Calculated properties

formula	space group	case	method	net spin magnetization integrated over the cell [μ_B]	maximum local spin moment [μ_B]
ZrAgCsF₆	#149	neutral Hᵢ, 27-atom supercell	DFT-PBEsol	1	0.169